an SnS-type monolayer of SnSiSSe (Si and S above, Sn and Se below), relaxed from a polar start by DFT-PBEsol (remark: not checked against measurements; another form is lower than the polar one) -> lattice constant along the armchair direction 4.659 angstrom, a_zigzag 3.675 angstrom, thickness between the outermost atomic planes 2.71 angstrom, in-plane polar displacement of the cations along the armchair (AC) direction 0.587 angstrom, electrostatic potential jump across the slab, top minus bottom vacuum -0.960 V